First-principles data

Formula	Space group	System	Theory	Remark	Result
NaCaCoH6	F-43m	V_{Ca} (q = 0) center, calculated in a cell of 36 atoms	DFT (LDA)	-	net μ_spin per cell 2 Bohr magnetons; max. atomic spin moment m_s 0.438 Bohr magnetons
Ir2Rh	Immm	-	DFT-PBEsol	-	theoretical energy band gap 0.00 eV
UHg2	P6/mmm	(11-20) surface, 12.7 Å film	hybrid DFT (HSE06)	doubtful: it includes the strain energy of another functional's geometry	specific surface energy 0.83 J/m2
CaMg5Sn6 (010) surface	C2/m	slab thickness = 7.2 Å	DFT-PBEsol	-	density of electronic states g(E) within roughly 0.2 eV on either side of the Fermi level 0.511 states/eV per atom
LaAu3Al3 (100) surface	Pmmn	slab thickness = 8.8 Å	HSE12	-	density of electronic states g(E) within roughly 0.2 eV on either side of the Fermi level 0.320 states/eV per atom
WPt6Ni	P4/mmm	-	MS0	doubtful	total magnetic moment per atom 0.20 Bohr magnetons per atom
Cu3Sn	P63/mmc	Mo_{Sn} center, sublattice concentration 1/6	rMS-RPBEl	-	density of electronic states g(E) within roughly 0.4 eV on either side of the Fermi level 0.389 states/eV per atom
Sr4Al6O12S	I-43m	Sn substituting for Al, 1 in 12	DFT (LDA)	doubtful: the moment doesn't fit the electron count, so bands are partly filled on this k-mesh	net μ_spin per cell 0.749 Bohr magnetons; max. atomic spin moment m_s 0.159 Bohr magnetons
Ag2MnF5	C2/c	Mg_{Ag} center, sublattice concentration 1/8	DFT (r2SCAN)	-	net μ_spin per cell 1 Bohr magnetons; max. atomic spin moment m_s 4.362 Bohr magnetons
Cs2MnF2Cl4	I4/mmm	(100) surface, 3.4 Å film	hybrid DFT (HSE06)	-	ionization energy 7.35 eV
inverse perovskite Sr3SnO	-	Lu_{Sr} center, dopant: Lu, 8.33%	DFT-PBEsol	-	theoretical energy gap between occupied and unoccupied states 0.000 eV
Fe7Pt3Ni2	P2/m	O_{i} (q = 0) center, calculated in a cell of 24 atoms	DFT-PBEsol	-	largest displacement of a host atom 0.191 Å
LaAg2Si2	I4/mmm	(100) surface, 8.5 Å film	DFT (r2SCAN)	-	average nearest-neighbor distance ⟨d_NN⟩ 2.601 Å; slab thickness d between the centres of the outermost atoms 6.552 Å; smallest interatomic separation 2.301 Å
YGeBi (001) surface	Cmcm	slab thickness = 6.2 Å	DFT (r2SCAN)	doubtful	density of electronic states g(E) within roughly 0.2 eV on either side of the Fermi level 0.513 states/eV per atom
Sc4RuAg3	P4/mmm	neutral Sc vacancy (13-fold site), 32-atom cell	hybrid DFT (HSE06)	-	density of electronic states g(E) within roughly 0.4 eV on either side of the Fermi level 0.576 states/eV per atom
Sr4Cu2Al3	C2/m	-	BEEF-vdW	-	theoretical energy band gap 0.00 eV
Rb2HgC4N4	I41/amd	C_{N} (q = 0) center, 44-atom supercell, elemental reference states	MACE-MPA-0 (machine-learned potential)	-	E_form 3.24 eV
AlNb2C	Cm	-	DFT (r2SCAN)	doubtful: the average over energy may be far from the value at the Fermi level itself, and can even change the other way	density of electronic states g(E) within roughly 0.4 eV on either side of the Fermi level 0.332 states/eV per atom
BaNiGe3	Fmm2	-	DFT (r2SCAN)	-	average volume per atom 20.3 Å³ per atom
TiTa2Ru5Al2 (110) surface	P4/mmm	slab thickness = 8.7 Å	hybrid DFT (HSE06)	-	density of electronic states g(E) within roughly 0.2 eV on either side of the Fermi level 0.476 states/eV per atom
Ba2Pd6GeAs	R-3m	V_{Ba} (q = 0) center, 30-atom supercell, elemental reference states	hybrid DFT (HSE06)	doubtful: it includes the strain energy of another functional's geometry	E_form 3.43 eV
Au3In3BiSb2	P3m1	Pt_{Au} center (next to 4 In and 4 Sb), sublattice concentration 1/12	r2SCAN-L	doubtful: it includes the strain energy of another functional's geometry	energy of substitution -0.98 eV
Y5IrZn4 (110) surface	P4/mmm	slab thickness = 7.4 Å	DFT (LDA)	-	work function Φ 3.10 eV
Mg3AuAg2 (110) surface	P4/mmm	slab thickness = 9.3 Å	DFT (r2SCAN)	-	specific surface energy 0.89 J/m2
K2PtSe2	C2/m	-	DFT-PBEsol	doubtful	m_h* (harmonic average over directions) 1.589 mₑ
Sc2SeS	P63/mmc	neutral Sc vacancy, 32-atom cell	DFT-PBEsol	doubtful: the average over energy may be far from the value at the Fermi level itself, and can even change the other way	density of electronic states g(E) within roughly 0.4 eV on either side of the Fermi level 0.391 states/eV per atom
NbOBr2	-	two-dimensional structure	hybrid DFT (HSE06)	-	theoretical maximum gap around the Fermi energy 1.950 eV; theoretical energy gap between occupied and unoccupied states 1.950 eV
Ba2Cu3NiP8	P-4m2	-	DFT (LDA)	-	density of electronic states g(E) within roughly 0.4 eV on either side of the Fermi level 0.210 states/eV per atom
NaP2SbS6	P21	Ge_{P} center (site 1 of 2), sublattice concentration 1/8	DFT-PBEsol	-	energy of substitution 1.12 eV
MnCr2TeO8	Cmmm	Mn_{Cr} (q = 0) center, calculated in a cell of 24 atoms	r2SCAN+rVV10	not the ground state	density of electronic states g(E) within roughly 0.4 eV on either side of the Fermi level 0.194 states/eV per atom; net μ_spin per cell 19 Bohr magnetons; max. atomic spin moment m_s 3.084 Bohr magnetons
Hf2Si	I4/mcm	Rh_{Si} center, sublattice concentration 1/8	hybrid DFT (HSE06)	-	energy of substitution 1.28 eV
Ru3Ga2Al (010) surface	Cmmm	slab thickness = 6.3 Å	DFT (LDA)	-	work function Φ 4.93 eV